Relaxed structures from a DFT study of an O vacancy near the interface of amorphous SiO2 on β-Ga2O3(-201)

They can include metastable forms and reference structures, such as a clean host or a free molecule. Learned potentials proposed many of the starting structures, and made any amorphous part.

A periodic cell (Ga60O155Si33, charge -2), relaxed in r2SCAN:
248
Lattice="10.5862 0 0 0.3246 10.5813 0 0 0 27.0751" pbc="T T T"
Ga 4.183 6.887 0.317
Ga 7.832 0.438 0.392
Ga 10.246 2.819 0.64
Ga 1.789 4.752 0.665
O 9.725 1.031 0.815
O 3.549 5.202 0.804
O 5.91 7.336 0.846
O 8.996 6.54 1.05
O 1.429 3.009 1.081
Ga 6.638 9.057 1.076
O 2.077 0.317 1.2
O 3.042 8.033 1.325
O 10.677 8.869 1.263
O 6.933 1.695 1.372
O 4.127 2.411 1.449
O 6.332 4.532 1.403
O 5.192 10.116 1.534
O 9.1 3.867 1.55
O 0.864 5.978 1.665
Ga 4.597 4.128 2.189
Ga 6.64 6.19 2.236
Ga 0.147 0.082 2.263
Ga 5.324 1.237 2.318
Ga 7.455 3.272 2.277
Ga 2.494 2.114 2.398
Ga 1.559 7.513 2.443
Ga 9.123 8.384 2.436
Ga 3.591 9.602 2.394
Ga 9.737 5.433 2.545
O 7.301 8.08 2.88
O 9.507 10.059 3.241
O 0.801 1.527 3.284
O 5.13 5.739 3.304
O 1.72 9.3 3.295
O 3.502 0.76 3.438
O 5.801 2.928 3.429
O 3.01 3.7 3.369
O 7.981 5.352 3.417
O 10.141 7.226 3.478
O 6.371 0.162 3.638
O 8.555 2.295 3.631
O 0.176 4.365 3.733
O 4.563 8.546 3.676
O 2.39 6.517 3.79
Ga 8.041 0.636 4.181
Ga 10.253 2.673 4.213
Ga 6.232 9.074 4.205
Ga 1.886 4.809 4.26
Ga 4.117 6.872 4.282
Ga 5.613 3.09 5.249
Ga 1.568 9.417 5.205
Ga 3.433 0.939 5.29
Ga 7.791 5.226 5.266
Ga 9.989 7.288 5.354
O 3.24 9.841 5.842
O 5.111 1.422 5.871
O 7.303 3.554 5.86
O 9.479 5.619 5.912
O 1.084 7.765 5.877
O 0.074 0.033 5.992
O 6.599 6.414 6.009
O 8.764 8.502 5.994
O 7.905 0.72 6.054
O 2.274 2.147 6.066
O 10.11 2.806 6.081
O 4.452 4.267 6.063
O 1.702 4.915 6.115
O 3.882 7.03 6.116
O 6.047 9.175 6.056
Ga 9.418 10.038 7.033
Ga 6.119 0.357 7.109
Ga 0.723 1.547 7.076
Ga 8.319 2.458 7.079
Ga 2.92 3.661 7.117
Ga 10.53 4.53 7.13
Ga 5.084 5.787 7.103
Ga 2.118 6.664 7.106
Ga 7.222 7.926 7.083
Ga 4.263 8.804 7.109
O 9.527 1.201 8.077
O 3.304 5.408 8.127
O 5.479 7.551 8.093
O 2.727 8.195 8.139
O 7.639 9.672 8.08
O 4.886 10.351 8.123
O 6.802 1.864 8.187
O 1.13 3.303 8.165
O 8.977 3.928 8.203
O 0.562 6.076 8.151
O 1.724 0.488 8.333
O 6.112 4.719 8.336
O 8.259 6.817 8.303
O 10.432 8.953 8.266
O 3.938 2.615 8.389
Ga 9.953 7.277 8.837
Ga 7.797 5.142 8.919
Ga 1.539 9.388 8.864
Ga 3.404 0.939 8.979
Ga 5.622 3.054 8.979
Ga 9.34 1.367 9.913
Ga 5.28 7.683 9.946
Ga 7.433 9.836 9.94
Ga 0.954 3.423 10.037
Ga 3.135 5.524 9.972
O 6.996 8.11 10.434
O 9.151 10.272 10.438
O 4.822 5.987 10.495
O 0.407 1.774 10.616
O 2.63 3.888 10.643
O 9.824 7.316 10.703
O 4.202 8.926 10.704
O 1.328 9.428 10.711
O 3.162 1.148 10.802
O 7.655 5.206 10.811
O 2.047 6.769 10.794
O 5.985 0.364 10.854
O 5.603 3.237 10.851
O 10.362 4.577 10.956
O 8.309 2.298 11.297
Ga 7.984 7.046 11.619
Ga 10.222 9.181 11.612
Ga 0.499 6.185 11.689
Ga 2.704 8.382 11.745
Ga 5.753 4.933 11.802
Ga 1.494 0.698 11.909
Ga 6.425 1.844 12.002
Ga 3.563 2.792 12.004
Ga 8.779 4.14 12.004
Ga 4.676 10.454 11.967
O 8.663 8.643 12.503
O 10.395 0.156 12.683
O 6.375 6.477 12.665
O 2.948 10.007 12.711
O 4.766 1.585 12.821
Ga 9.132 1.407 12.902
O 4.219 4.413 12.861
O 0.697 7.852 12.85
O 1.949 2.302 12.953
O 1.406 5.165 13.046
O 8.962 5.95 12.98
O 3.648 7.306 13.035
O 6.972 3.691 13.21
O 5.698 9.385 13.227
O 7.493 0.755 13.394
O 9.686 3.099 13.385
Ga 3.097 5.681 13.534
Ga 7.484 9.521 13.557
Ga 0.849 3.527 13.743
Ga 5.387 7.641 13.733
Si 8.4 6.577 14.442
Si 0.55 7.87 14.474
O 7.378 7.854 14.572
Si 6.983 3.872 14.851
O 0.865 9.369 14.968
O 1.661 6.865 15.096
O 9.772 7.218 15.078
O 7.787 5.258 15.208
O 4.826 7.245 15.428
O 5.496 3.961 15.542
O 0.757 4.172 15.475
O 7.651 2.561 15.568
O 9.225 0.356 15.666
O 3.145 5.156 15.715
Si 1.511 5.49 15.961
Si 0.469 10.429 16.102
O 1.113 1.147 16.296
Si 8.078 1.258 16.403
Si 4.168 4.08 16.428
O 3.234 2.763 16.457
Si 4.831 8.032 16.785
O 6.813 0.366 16.916
O 3.883 9.376 16.875
O 6.348 8.486 17.207
Si 2.078 2.007 17.296
O 0.937 5.928 17.391
O 0.522 9.556 17.456
O 8.868 1.694 17.744
O 4.479 4.542 17.965
O 4.218 7.128 18.011
Si 6.717 9.816 18.031
O 8.051 4.127 18.198
O 2.934 1.043 18.254
O 1.247 2.964 18.32
Si 3.776 10.115 18.323
O 9.11 6.42 18.693
Si 4.846 5.89 18.816
O 6.447 6.128 18.827
Si 10.733 6.269 18.754
Si 8.404 2.711 18.883
O 5.331 10.171 18.861
Si 0.987 9.198 18.957
O 7.967 9.558 19.046
Si 7.872 5.459 19.104
O 2.576 9.409 19.186
O 0.711 7.655 19.316
O 7.037 2.187 19.596
Si 0.579 3.449 19.724
O 0.489 5.061 19.758
O 9.675 2.83 19.874
O 10.547 10.101 19.85
O 4.281 5.868 20.333
Si 8.999 9.806 20.28
O 7.883 4.978 20.651
O 1.383 3.056 21.044
O 8.132 0.469 21.136
Si 6.947 1.547 21.094
O 9.084 8.559 21.312
O 5.52 0.842 21.366
O 3.338 10.257 21.72
Si 4.383 5.569 21.938
Si 7.3 4.352 22.034
O 3.538 2.295 22.107
O 7.338 2.734 22.11
Si 4.125 0.812 22.19
O 5.728 4.7 22.169
Si 2.323 3.321 22.325
O 3.02 4.78 22.348
O 0.89 8.777 22.491
Si 9.834 8.653 22.759
Si 2.166 9.759 22.801
O 4.52 6.866 22.893
O 8.282 4.911 23.174
O 1.201 0.577 23.257
O 9.32 10.001 23.509
O 9.355 7.327 23.552
O 1.457 3.069 23.692
O 4.439 0.562 23.754
O 3.041 9.146 24.006
Si 8.295 6.22 24.132
O 6.761 6.663 24.192
Si 5.249 7.196 24.345
Si 0.962 1.684 24.397
O 5.551 8.793 24.518
Si 4.372 9.858 24.643
O 9.994 1.508 24.817
Si 8.969 0.212 24.932
O 7.651 0.769 25.627
O 8.717 5.812 25.611
O 4.335 6.721 25.562
O 1.814 1.43 25.755
O 9.703 9.571 25.955
O 4.054 10.306 26.157
O 0.246 7.215 26.282
O 1.632 9.473 26.254
Si 2.245 0.143 26.666
O 0.149 4.627 26.674
Si 0.279 8.762 26.7
Si 9.817 6.017 26.77

A periodic cell (Ga60O155Si33, charge -1, net moment 1 μB), relaxed in r2SCAN:
248
Lattice="10.5862 0 0 0.3246 10.5813 0 0 0 27.0751" pbc="T T T"
Ga 4.178 6.889 0.32
Ga 7.838 0.447 0.392
Ga 10.246 2.831 0.65
Ga 1.783 4.759 0.679
O 9.725 1.047 0.829
O 3.539 5.209 0.829
O 5.902 7.339 0.868
O 1.424 3.018 1.103
O 8.987 6.547 1.065
Ga 6.636 9.058 1.076
O 2.068 0.32 1.213
O 3.039 8.033 1.341
O 10.67 8.876 1.275
O 6.936 1.691 1.386
O 6.326 4.535 1.416
O 4.124 2.413 1.461
O 5.193 10.117 1.544
O 9.096 3.871 1.565
O 0.859 5.982 1.684
Ga 4.592 4.13 2.199
Ga 6.635 6.191 2.247
Ga 0.147 0.086 2.264
Ga 5.323 1.238 2.322
Ga 7.451 3.274 2.284
Ga 2.491 2.112 2.406
Ga 9.118 8.389 2.436
Ga 3.587 9.605 2.395
Ga 1.555 7.519 2.451
Ga 9.733 5.438 2.553
O 7.301 8.082 2.902
O 9.505 10.063 3.247
O 0.798 1.524 3.299
O 5.132 5.737 3.324
O 1.715 9.301 3.307
O 3.498 0.759 3.447
O 5.8 2.928 3.437
O 3.008 3.696 3.386
O 7.979 5.356 3.427
O 10.132 7.233 3.487
O 6.37 0.165 3.648
O 8.553 2.299 3.642
O 0.172 4.369 3.743
O 4.559 8.548 3.683
O 2.385 6.52 3.799
Ga 8.04 0.639 4.181
Ga 10.251 2.676 4.216
Ga 6.224 9.08 4.202
Ga 1.883 4.812 4.261
Ga 4.111 6.873 4.284
Ga 1.569 9.417 5.211
Ga 3.434 0.94 5.296
Ga 5.613 3.091 5.255
Ga 7.791 5.225 5.272
Ga 9.988 7.288 5.359
O 3.239 9.842 5.846
O 5.112 1.422 5.875
O 7.304 3.554 5.864
O 9.479 5.619 5.915
O 1.083 7.766 5.88
O 0.075 0.033 5.999
O 6.602 6.414 6.013
O 8.766 8.502 5.998
O 7.911 0.72 6.056
O 2.276 2.146 6.074
O 10.112 2.805 6.085
O 4.454 4.267 6.07
O 1.702 4.914 6.118
O 3.883 7.03 6.119
O 6.051 9.172 6.053
Ga 9.418 10.038 7.037
Ga 6.12 0.358 7.109
Ga 0.724 1.549 7.081
Ga 8.32 2.459 7.081
Ga 2.92 3.663 7.122
Ga 10.531 4.531 7.13
Ga 5.084 5.788 7.106
Ga 2.119 6.664 7.108
Ga 7.222 7.927 7.085
Ga 4.264 8.803 7.109
O 9.526 1.206 8.083
O 3.304 5.409 8.129
O 0.561 6.078 8.146
O 5.48 7.553 8.092
O 2.726 8.197 8.134
O 7.639 9.674 8.078
O 4.886 10.352 8.117
O 6.802 1.868 8.182
O 1.129 3.305 8.167
O 8.976 3.931 8.2
O 1.726 0.486 8.33
O 6.118 4.718 8.33
O 8.264 6.817 8.299
O 10.435 8.952 8.262
O 3.941 2.613 8.386
Ga 9.956 7.278 8.838
Ga 7.799 5.146 8.915
Ga 1.541 9.387 8.864
Ga 3.406 0.939 8.977
Ga 5.623 3.057 8.976
Ga 9.352 1.354 9.921
Ga 5.285 7.681 9.949
Ga 7.437 9.832 9.941
Ga 0.964 3.422 10.04
Ga 3.143 5.525 9.978
O 7.003 8.105 10.424
O 9.157 10.261 10.427
O 4.833 5.981 10.485
O 0.418 1.772 10.603
O 2.641 3.884 10.632
O 9.831 7.312 10.698
O 4.203 8.924 10.694
O 1.332 9.427 10.706
O 5.987 0.368 10.834
O 3.164 1.146 10.796
O 5.616 3.239 10.84
O 7.667 5.204 10.8
O 2.046 6.772 10.778
O 10.37 4.576 10.946
O 8.321 2.295 11.28
Ga 7.99 7.043 11.615
Ga 10.23 9.176 11.611
Ga 0.509 6.182 11.693
Ga 2.71 8.374 11.746
Ga 5.755 4.93 11.804
Ga 1.501 0.695 11.906
Ga 6.431 1.844 11.99
Ga 3.563 2.796 12.009
Ga 8.784 4.139 11.996
Ga 4.679 10.453 11.961
O 8.668 8.644 12.491
O 10.398 0.159 12.668
O 6.382 6.476 12.652
O 2.954 10.003 12.704
O 4.772 1.586 12.807
O 0.705 7.853 12.842
Ga 9.137 1.407 12.909
O 1.948 2.302 12.941
O 4.219 4.416 12.853
O 1.424 5.16 13.033
O 8.973 5.947 12.966
O 3.659 7.293 13.021
O 6.981 3.687 13.19
O 5.707 9.381 13.207
O 7.495 0.751 13.367
O 9.693 3.1 13.368
Ga 7.49 9.518 13.549
Ga 3.107 5.681 13.573
Ga 0.854 3.53 13.738
Ga 5.394 7.64 13.728
Si 8.408 6.574 14.434
Si 0.556 7.874 14.47
O 7.385 7.852 14.555
Si 6.985 3.866 14.839
O 0.865 9.373 14.957
O 1.667 6.864 15.083
O 9.778 7.217 15.064
O 7.79 5.253 15.188
O 4.828 7.241 15.417
O 7.652 2.551 15.545
O 5.495 3.96 15.519
O 0.75 4.178 15.461
O 9.23 0.364 15.644
O 3.146 5.151 15.674
Si 1.508 5.49 15.955
Si 0.47 10.432 16.098
O 1.118 1.147 16.289
Si 8.081 1.256 16.397
O 3.226 2.773 16.44
Si 4.171 4.08 16.413
Si 4.836 8.03 16.776
O 6.822 0.357 16.904
O 3.888 9.373 16.861
O 6.356 8.482 17.188
Si 2.084 2.006 17.293
O 0.945 5.927 17.385
O 0.513 9.555 17.448
O 8.873 1.698 17.731
O 4.476 4.552 17.944
O 4.221 7.129 18.001
Si 6.724 9.807 18.023
O 2.958 1.047 18.235
O 8.049 4.124 18.192
O 1.253 2.957 18.319
Si 3.783 10.113 18.311
O 9.115 6.413 18.687
Si 4.847 5.892 18.812
O 6.449 6.124 18.82
Si 10.738 6.265 18.752
O 5.337 10.159 18.85
Si 8.406 2.709 18.878
Si 0.985 9.2 18.95
O 7.972 9.549 19.038
Si 7.874 5.456 19.101
O 2.575 9.419 19.17
O 0.717 7.654 19.305
O 7.039 2.179 19.587
Si 0.583 3.444 19.723
O 0.5 5.057 19.751
O 10.545 10.096 19.848
O 9.677 2.828 19.867
O 4.28 5.87 20.328
Si 8.997 9.801 20.279
O 7.885 4.976 20.647
O 1.38 3.049 21.047
O 8.123 0.461 21.134
Si 6.941 1.544 21.087
O 9.082 8.557 21.317
O 5.509 0.845 21.357
O 3.326 10.257 21.73
Si 4.378 5.57 21.935
Si 7.296 4.35 22.029
O 3.532 2.292 22.127
O 7.331 2.732 22.103
Si 4.121 0.809 22.192
O 5.726 4.705 22.165
Si 2.319 3.321 22.328
O 3.016 4.78 22.343
O 0.881 8.776 22.509
Si 9.824 8.652 22.766
Si 2.158 9.758 22.812
O 4.51 6.862 22.904
O 8.273 4.912 23.175
O 1.192 0.573 23.279
O 9.309 10.001 23.52
O 9.336 7.333 23.568
O 1.45 3.073 23.698
O 4.451 0.549 23.753
O 3.035 9.147 24.02
Si 8.281 6.217 24.136
O 6.745 6.65 24.217
Si 0.95 1.691 24.401
Si 5.234 7.187 24.356
O 5.539 8.781 24.554
Si 4.368 9.859 24.651
O 9.979 1.52 24.824
Si 8.963 0.219 24.933
O 7.645 0.772 25.642
O 8.709 5.806 25.618
O 4.319 6.709 25.576
O 1.784 1.439 25.777
O 9.701 9.589 25.974
O 4.046 10.325 26.162
O 0.235 7.218 26.301
O 1.635 9.466 26.276
Si 2.236 0.15 26.671
O 10.725 4.629 26.697
Si 0.273 8.767 26.707
Si 9.801 6.021 26.776

A periodic cell (Ga60O155Si33), relaxed in r2SCAN:
248
Lattice="10.5862 0 0 0.3246 10.5813 0 0 0 27.0751" pbc="T T T"
Ga 8.144 1.496 0.24
Ga 4.229 6.898 0.362
Ga 10.455 2.855 0.505
O 8.701 3.282 0.722
O 9.986 1.04 0.769
Ga 1.857 4.833 0.758
O 3.601 5.234 0.919
O 8.981 6.141 1.013
O 5.919 7.306 1.001
O 2.132 0.314 1.234
O 1.496 3.103 1.223
Ga 6.744 8.979 1.194
O 3.067 8.064 1.335
O 10.691 8.875 1.311
O 4.155 2.393 1.512
O 6.297 4.535 1.474
O 5.289 10.072 1.527
O 6.945 1.581 1.553
O 0.893 6.067 1.698
Ga 0.187 0.091 2.279
Ga 7.448 3.308 2.298
Ga 4.602 4.101 2.271
Ga 5.321 1.181 2.386
Ga 6.617 6.167 2.371
Ga 1.535 7.636 2.413
Ga 8.889 8.644 2.399
Ga 3.648 9.602 2.366
Ga 2.53 2.099 2.453
Ga 9.791 5.68 2.629
O 0.85 1.523 3.347
O 7.284 7.829 3.307
O 1.723 9.348 3.323
O 9.536 10.161 3.308
O 8.043 5.149 3.362
O 10.012 7.389 3.435
O 3.549 0.737 3.466
O 5.807 2.894 3.489
O 3.025 3.689 3.454
O 5.136 5.681 3.454
O 8.609 2.36 3.562
O 0.168 4.38 3.6
O 6.377 0.096 3.709
O 4.532 8.56 3.71
O 2.348 6.567 3.775
Ga 8.016 0.724 4.163
Ga 10.291 2.699 4.199
Ga 1.868 4.85 4.221
Ga 4.072 6.885 4.282
Ga 6.214 9.014 4.283
Ga 7.789 5.224 5.243
Ga 1.559 9.449 5.217
Ga 3.44 0.941 5.318
Ga 5.597 3.105 5.287
Ga 9.935 7.372 5.318
O 9.487 5.66 5.822
O 1.045 7.795 5.847
O 5.107 1.431 5.905
O 7.303 3.564 5.854
O 3.223 9.858 5.868
O 0.072 0.061 6.017
O 7.915 0.776 6.047
O 6.615 6.407 6.028
O 8.738 8.552 6.028
O 2.278 2.156 6.078
O 10.121 2.842 6.054
O 4.444 4.276 6.099
O 1.677 4.932 6.078
O 3.863 7.04 6.122
O 6.015 9.178 6.114
Ga 9.404 10.079 7.041
Ga 6.105 0.377 7.139
Ga 0.72 1.579 7.082
Ga 8.307 2.483 7.08
Ga 2.902 3.684 7.122
Ga 10.517 4.57 7.089
Ga 5.072 5.804 7.107
Ga 2.096 6.689 7.082
Ga 7.208 7.939 7.105
Ga 4.251 8.817 7.129
O 9.515 1.25 8.086
O 3.269 5.426 8.12
O 0.535 6.109 8.103
O 5.463 7.551 8.102
O 2.697 8.215 8.12
O 7.63 9.712 8.088
O 4.868 10.369 8.141
O 6.792 1.898 8.188
O 1.112 3.336 8.15
O 8.966 3.978 8.15
O 1.713 0.512 8.334
O 6.108 4.733 8.329
O 8.263 6.836 8.29
O 10.423 8.982 8.257
O 3.926 2.631 8.389
Ga 9.95 7.308 8.83
Ga 7.787 5.169 8.904
Ga 1.528 9.412 8.862
Ga 3.39 0.962 8.986
Ga 5.604 3.079 8.98
Ga 9.35 1.357 9.929
Ga 0.959 3.436 10.029
Ga 3.128 5.539 9.973
Ga 5.274 7.684 9.963
Ga 7.426 9.846 9.955
O 6.998 8.113 10.41
O 9.152 10.268 10.416
O 4.821 5.981 10.473
O 0.415 1.787 10.587
O 2.633 3.893 10.619
O 9.825 7.323 10.684
O 4.19 8.934 10.687
O 1.323 9.441 10.699
O 5.974 0.387 10.83
O 3.151 1.16 10.8
O 5.608 3.252 10.838
O 7.665 5.213 10.78
O 2.027 6.787 10.754
O 10.361 4.589 10.92
O 8.316 2.306 11.262
Ga 7.982 7.051 11.606
Ga 10.225 9.185 11.608
Ga 0.5 6.191 11.685
Ga 2.698 8.381 11.743
Ga 5.734 4.937 11.808
Ga 1.492 0.708 11.907
Ga 6.419 1.86 11.994
Ga 3.547 2.812 12.017
Ga 8.776 4.148 11.978
Ga 4.668 10.465 11.964
O 8.657 8.656 12.474
O 6.372 6.486 12.629
O 10.386 0.176 12.652
O 2.942 10.012 12.698
O 4.758 1.599 12.804
O 4.199 4.431 12.849
O 0.699 7.863 12.828
Ga 9.126 1.418 12.919
O 1.931 2.314 12.934
O 8.966 5.952 12.946
O 1.42 5.166 13.012
O 3.653 7.293 13
O 6.966 3.686 13.174
O 5.701 9.385 13.192
O 7.483 0.755 13.345
O 9.683 3.114 13.347
Ga 7.482 9.521 13.544
Ga 3.093 5.697 13.597
Ga 0.842 3.546 13.733
Ga 5.385 7.646 13.72
Si 8.402 6.573 14.422
Si 0.551 7.88 14.46
O 7.378 7.852 14.535
Si 6.972 3.862 14.831
O 0.857 9.379 14.943
O 9.772 7.217 15.046
O 1.662 6.862 15.062
O 7.78 5.252 15.164
O 0.729 4.192 15.448
O 4.811 7.237 15.399
O 7.642 2.544 15.521
O 5.484 3.961 15.511
O 9.222 0.369 15.614
O 3.134 5.148 15.651
Si 1.498 5.495 15.95
Si 0.458 10.435 16.09
O 1.105 1.149 16.284
Si 8.071 1.251 16.385
O 3.205 2.778 16.426
Si 4.157 4.078 16.408
Si 4.82 8.028 16.762
O 3.873 9.371 16.841
O 6.815 0.346 16.883
O 6.343 8.477 17.161
Si 2.075 2.004 17.291
O 0.948 5.934 17.378
O 0.49 9.551 17.433
O 8.867 1.687 17.715
O 4.445 4.556 17.937
O 4.201 7.13 17.986
Si 6.713 9.797 18.006
O 8.034 4.107 18.144
O 2.96 1.046 18.221
O 1.248 2.953 18.321
Si 3.772 10.108 18.295
O 9.105 6.397 18.65
Si 10.727 6.262 18.744
Si 4.832 5.898 18.802
O 6.434 6.121 18.767
O 5.326 10.145 18.832
Si 8.393 2.704 18.858
Si 0.967 9.198 18.938
Si 7.855 5.443 19.046
O 7.96 9.536 19.022
O 2.557 9.42 19.15
O 0.695 7.654 19.297
O 7.025 2.171 19.562
Si 0.571 3.442 19.722
O 0.492 5.055 19.743
O 9.661 2.83 19.849
O 10.528 10.094 19.836
O 4.288 5.891 20.33
Si 8.98 9.797 20.267
O 7.849 4.95 20.585
O 8.101 0.455 21.118
Si 6.921 1.538 21.065
O 1.358 3.046 21.055
O 5.485 0.847 21.341
O 9.062 8.569 21.324
O 3.302 10.25 21.732
Si 4.378 5.561 21.935
Si 7.282 4.338 21.976
O 7.325 2.724 22.079
O 5.714 4.679 22.143
Si 4.106 0.795 22.19
O 3.511 2.277 22.151
Si 2.306 3.319 22.33
O 3.007 4.776 22.331
O 0.851 8.799 22.523
Si 9.795 8.675 22.775
Si 2.153 9.742 22.826
O 4.54 6.82 22.947
O 8.271 4.937 23.087
O 1.225 0.555 23.348
O 9.274 10.023 23.543
O 9.314 7.357 23.579
O 4.452 0.507 23.745
O 1.445 3.073 23.712
O 3.039 9.094 24.01
Si 8.303 6.186 24.107
O 6.773 6.604 24.317
Si 0.972 1.695 24.435
Si 5.261 7.152 24.396
O 5.548 8.752 24.58
Si 4.362 9.819 24.645
O 10.007 1.503 24.88
Si 8.966 0.208 24.972
O 8.84 5.648 25.509
O 4.348 6.692 25.631
O 7.683 0.888 25.671
O 1.783 1.486 25.843
O 9.629 9.563 25.999
O 4.016 10.301 26.149
O 10.766 7.214 26.348
O 1.575 9.497 26.279
Si 2.222 0.144 26.681
O 0.313 4.606 26.685
Si 9.847 5.906 26.721
Si 10.807 8.774 26.735
